Calculated properties

Q: What does HSE give for Ta2LiNaO6 in P-31m?
A: The theoretical energy band gap is 5.7 eV.

Task: estimate the GGA-PBE result for MgSm2O2Se2 in P42/nmc.
Answer: volume per atom 21 Å³ per atom

Q: What does r²SCAN+rVV10 give for ReK3H6 in Fm-3m?
A: The theoretical energy band gap is 0.5 eV.

Task: estimate the r²SCAN result for FeNi2NaO6 in P1.
Answer: volume per atom 12 Å³ per atom